Calculated properties

With r²SCAN+rVV10, we obtain for a bilayer of α-In2Se3 (fourfold side down) on α-In2Se3 (fourfold side up) in AcBbA AbBcA stacking (under a vertical pressure of 4 GPa, sites lettered from the bottom, anions in capitals) (remark: not checked against measurements; a layer's own planes slip at some shifts, so it may keep its form only by symmetry) an energy (enthalpy) relative to AcBbA BcCaB stacking of 351.23 meV per unit cell and an interlayer spacing d (between the facing atomic planes) of 3.400 Å.